HfTaSi in I4/mmm, (001) surface, 14.5 Å film
functional: HSEsol
mean density of states in a window of roughly ±0.2 eV centred on EF: 0.364 states/eV per atom

YPd3Au4(010) in Immm, 10.3 Å thick
functional: HSE
mean density of states in a window of roughly ±0.2 eV centred on EF: 0.277 states/eV per atom

Ba3Pd2Ga2(100) in Immm, 10.9 Å thick
functional: HSE
mean density of states in a window of roughly ±0.2 eV centred on EF: 0.540 states/eV per atom

CaPtAl(010) in Pbcm, 3.8 Å thick
functional: r2SCAN+SOC
mean density of states in a window of roughly ±0.2 eV centred on EF: 0.626 states/eV per atom